compound, symmetry, theory, formation energy per atom [eV atom⁻¹]
Ni8O7, P21/m, r2SCAN, -1.0
TiNb3S6, Pmma, r2SCAN+rVV10, -1.5
SrGaSbO, P63mc, r2SCAN+rVV10, -1.7
RbKSn2O3, R-3m, r2SCAN, -1.6